crystal	symmetry	system	theory	result
intermetallic Zr2TiZn3	-	(101) film, thickness ≈ 12 Å, indexed as {310} in the underlying cubic cell	PBEsol+DMFT	maximum long-time d-shell magnetic moment in the paramagnetic phase 0.534 Bohr magnetons; largest instantaneous d-shell magnetic moment 1.808 Bohr magnetons; mass enhancement factor 1.167
magnesium osmium oxide MgOsO4	Cmmm	(010) face, t_film = 13.0 Å	MS-B86bl	E_surf 0.57 J/m2